SCAN predicts that trigonal W<sub>2</sub>TeSe<sub>3</sub> (space group P3m1) (remark: doubtful: it includes the strain energy of another functional's geometry) has an E<sub>mix</sub> (ref. WTe<sub>2</sub> and WSe<sub>2</sub>, both P63/mmc) of 21.40 meV atom⁻¹.